We ran PBE0-D3(BJ) on r²SCAN+rVV10 geometries on the reaction Si-O + HF → Si-F + H-O of one molecule with one Si-O bond in a-SiO₂ (normal density, bond-switching model) (attack on Si bonded to 4 O, cleaving one typical 1.61 Å bond to O that bridges 2 Si at 141°) (remark: not checked against measurements; the glass is a bond-switching model) and found that its E(pre-reaction complex) − E(empty glass) − E(free molecule) is -0.22 eV.
We ran r²SCAN+rVV10 on the reaction Si-O + HCl → Si-Cl + H-O of one molecule with one Si-O bond in OSG network (SiCOH) of composition Si₂₇C₁₈O₄₅H₅₄ with 1.5 silicon atoms per CH3 group (one typical bond, r = 1.62 Å, θ(Si–O–Si) = 150°, nearest neighbors of attacked Si: 3 O and 1 C, of leaving O: 2 Si) (remark: not checked against measurements; the glass is a bond-switching model) and found that its E(pre-reaction complex) − E(empty glass) − E(free molecule) is -0.40 eV.
We ran r²SCAN+rVV10 on the reaction Si-CH3 + H2O → Si-OH + CH4 of one molecule with one Si-CH3 bond in organosilicate glass (SiCOH) with one methyl group to each Si (modelled as Si22C22O33H66) (at one 1.84 Å bond picked as typical, with the attacked Si bonded to 3 O and 1 C, and the leaving C to 3 H and 1 Si at angles of 109°, 111° and 113° to the bond) (remark: not checked against measurements; the glass is a bond-switching model) and found that its E(pre-reaction complex) − E(empty glass) − E(free molecule) is -0.14 eV.
We ran r²SCAN+rVV10 on the reaction P-O + H2 → P-H + H-O of one molecule with one P-O bond in Si₂₈B₆P₄O₇₅ glass (a borophosphosilicate with Si, B and P in the atomic proportions 14:3:2) (one site selected for a low-lying product, d(P–O) = 1.57 Å, ∠P–O–Si = 163°, attacked P with 4 O neighbors, leaving O with 1 P and 1 Si) (remark: not checked against measurements; the glass is a bond-switching model) and found that its E(pre-reaction complex) − E(empty glass) − E(free molecule) is -0.10 eV.
We ran rev-vdW-DF2 on r²SCAN+rVV10 geometries on the reaction Si-O + H2O → Si-OH + H-O of one molecule with one Si-O bond in MgSiO₃ (amorphous) (for one 1.55 Å Si–O bond chosen for a low-energy transition state, attacked Si bonded to 4 O, leaving O bonded to 1 Si and 1 Mg with a bond angle of 151°) (remark: not checked against measurements; a learned potential made the glass; other bonds change too; the search is unsure in glasses with a metal) and found that its E(pre-reaction complex) − E(empty glass) − E(free molecule) is -0.39 eV.
When the reaction Si-O + H2O → Si-OH + H-O of one molecule with one Si-O bond in Si₃₀C₁₀O₅₅H₃₀ supercell representing OSG (SiCOH) with 1 terminal methyl per 3 Si (attack on the Si of an SiO4 unit at one 1.62 Å bond chosen for a low saddle point, leaving O shared by 2 Si with a bridging angle of 122°) is calculated with PBE0-D3(BJ) on r²SCAN+rVV10 geometries (remark: not checked against measurements; the glass is a bond-switching model), the E(pre-reaction complex) − E(empty glass) − E(free molecule) is -0.38 eV.
We ran rev-vdW-DF2 on r²SCAN+rVV10 geometries on the reaction Si-O + HBr → Si-Br + H-O of one molecule with one Si-O bond in OSG (SiCOH) with a Si-CH₂-Si to Si-O-Si ratio of 1:3 (Si₃₂C₁₆O₄₈H₃₂ cell) (one site picked for a low-lying product, d(Si–O) = 1.62 Å, ∠Si–O–Si = 131°, attacked Si bound to 4 O, leaving O to 2 Si) (remark: not checked against measurements; the glass is a bond-switching model) and found that its E(pre-reaction complex) − E(empty glass) − E(free molecule) is -0.43 eV.
When the reaction Si-C + HF → Si-F + H-C of one molecule with one Si-C bond in hydrogen-free silicon oxycarbide glass with 9 atomic percent carbon (simulated as Si₄₂C₁₀O₆₄) (Si–C 1.89 Å, one bond taken as typical, target Si linked to 2 O and 2 C, outgoing C linked to 4 Si at 84°/103°/112° to the bond) is calculated with r²SCAN on r²SCAN+rVV10 geometries (remark: not checked against measurements; the glass is a bond-switching model), the E(pre-reaction complex) − E(empty glass) − E(free molecule) is 0.25 eV.
We ran r²SCAN on r²SCAN+rVV10 geometries on the reaction Si-O + HF → Si-F + H-O of one molecule with one Si-O bond in H-containing amorphous SiOCN (11 at.% H, simulated as Si₄₀O₄₀N₁₈C₁₀H₁₄) (one typical bond, r = 1.62 Å, θ(Si–O–Si) = 120°, nearest neighbors of attacked Si: 3 O and 1 N, of leaving O: 2 Si) (remark: not checked against measurements; the glass is a bond-switching model) and found that its E(pre-reaction complex) − E(empty glass) − E(free molecule) is -0.36 eV.
When the reaction Sr-O + H2O → Sr-OH + H-O of one molecule with one Sr-O bond in amorphous SrTiO3 (at one 2.65 Å bond picked as typical, with the attacked Sr bonded to 7 O, and the leaving O to 1 Ti and 3 Sr at angles of 101°, 116° and 125° to the bond) is calculated with r²SCAN on r²SCAN+rVV10 geometries (remark: not checked against measurements; a learned potential made the glass; other bonds change too; the search is unsure in glasses with a metal), the E(pre-reaction complex) − E(empty glass) − E(free molecule) is 0.29 eV.
When the reaction Hf-O + HCl → Hf-Cl + H-O of one molecule with one Hf-O bond in HfSiO₄ (amorphous) (local geometry of one 1.99 Å bond selected for an energetically low transition state: target Hf linked to 5 O, outgoing O to 1 Si and 1 Hf at 109° relative to the reacting bond) is calculated with PBE0-D3(BJ) on r²SCAN+rVV10 geometries (remark: not checked against measurements; a learned potential made the glass; the search is unsure in glasses with a metal), the E(pre-reaction complex) − E(empty glass) − E(free molecule) is -0.49 eV.
When the reaction Zr-O + H2O → Zr-OH + H-O of one molecule with one Zr-O bond in amorphous ZrO2 network (one bond selected for low ETS, r = 1.99 Å, CN(attacked Zr) = 6 O, CN(leaving O) = 2 Zr, θ(Zr–O–Zr) = 119°) is calculated with rev-vdW-DF2 on r²SCAN+rVV10 geometries (remark: not checked against measurements; a learned potential made the glass; other bonds change too; the search is unsure in glasses with a metal), the E(pre-reaction complex) − E(empty glass) − E(free molecule) is -0.35 eV.